Calculations on the reaction Si3H8(g) + H* → Si2H5* + SiH4(g) (exchange with a surface group; the molecule's Si atom gives one of its own H atoms to the leaving group, and takes the surface's) at a surface Si atom on H/Si(110) (1.25 nm² cell) with rev-vdW-DF2//r2SCAN+rVV10 (remark: not checked against measurements) yield a barrier height referenced to the adsorbed state of 1.65 eV, a transition-state energy relative to the separated reactants of 1.30 eV, a reverse activation barrier measured from the adsorbed final state of 1.72 eV and an overall activation energy, largest rise from any state to a later one, with desorption included of 1.65 eV.
Calculations on the etch step (*O)3SiF + HCl(g) → (*O)2SiClF + *OH (HCl breaking the Si-O back bond) on a-SiO<sub>2</sub> surface, OH coverage 4.1 nm⁻² (at a site where one Si atom starts bonded to F at 1.59, O at 1.60, O at 1.63, O at 1.63 Å, 1.45 nm² cell) with r2SCAN+rVV10 (remark: this method missed its lab check on barriers; one patch of a glass that a learned potential made; one site of one small amorphous model; the reference surface relaxed to a lower form; the surface is metastable, as it has a lower form) yield an E(TS) − E(adsorbed state) of 1.41 eV, a transition-state energy relative to the separated reactants of 0.96 eV and an E<sub>b</sub>,rev of 1.52 eV.
With r2SCAN+rVV10, we obtain for the reaction H* + H* → H2(g) (recombinative desorption) at neighbouring atoms of two dimers in one row (Si-H and Si-H) on H/Si(001)-(2×1) with one Ge atom at the nearest like surface site not directly bonded to the active site (2.36 nm² cell) (remark: this method missed its lab check on barriers) an activation energy barrier (E<sub>a</sub>) of 2.33 eV, a reverse activation barrier measured from the adsorbed final state of 0.07 eV and an overall activation energy, largest rise from any state to a later one, with desorption included of 2.33 eV.